Calculated properties

B3 beryllium monosulfide by BSE on r2SCAN -> linear dichroism of the S K edge 0.00 Mb, depth of the S K edge's first peak under the conduction band by the Bethe-Salpeter equation -2.2 eV